| compound | space group | system | theory | result | expt. |
|---|---|---|---|---|---|
| NbWS4 | - | 2D slab, +1% biaxial strain in its plane | rSCAN | work function φ 6.14 eV | - |
| ZnSeO3 | Pbca | +0.75% uniaxial strain along [100] | PBEsol | hole effective mass (harmonic mean over directions) 2.646 mₑ; strain energy Es 0.102 meV atom⁻¹; uniaxial stress σ (positive in tension) 0.537 GPa | - |
| MgCdTe2 | P-4m2, tetragonal | - | PBEsol | static k value 9.6 | - |
| rock-salt TiN | Fm-3m | +0.75% biaxial strain in the (001) plane | PBE | density ρ 5.303 g/cm3; average nearest-neighbour interatomic distance 2.116 Å; minimum first-shell coordination distance d_min of N 2.116 Å; longest N bond length in the first coordination shell 2.140 Å; strain component in the direction normal to (001) -0.357 % | unstrained TiN (NaCl type, Fm-3m): density 5.44 g/cm³ |